First-principles data

A (100) thin film of lanthanum vanadite (about 8 Å thick, with S for the outermost O) was studied in DFT-r2SCAN, where its electron affinity equals 5.28 eV. The (010) surface of monoclinic Al4PAsSb2 (space group Cm) (10.4 Å film) was studied in DFT-r2SCAN, where its electron affinity equals 4.39 eV.